monoclinic Hf4Al2Si3Ge (Cm, #8) was studied in DFT (r2SCAN), where its Si–neighbour distance averaged over the 9 closest atoms equals 2.678 angstrom and its Ge–neighbour distance averaged over the 9 closest atoms equals 2.700 angstrom.